Simulation summary

gallium nitride, iridium-for-gallium substitution (Ir_Ga), charge -1, spin 3/2, about C3v symmetry, nucleus: Ga with 4 N at 1.95 Å, 5.25 Å from the atom with the most spin; PBEsol on HSE06 geometries; ⁶⁹Ga quadrupole coupling constant: -0.78 MHz; net spin within the atom's Voronoi cell: 0.004 electrons
the reaction Ti(CH3CH(CH3)O)* + H* → Ti* + CH3CH(CH3)OH* on Si/Ti-terminated Ti5Si3(0001); rev-vdW-DF2 (remark: this method missed its lab check; the program warned about an electronic state; the saddle is only one stage's, and another may be higher; DFT didn't follow the whole path); transition-state energy relative to the separately adsorbed reactants: 2.53 eV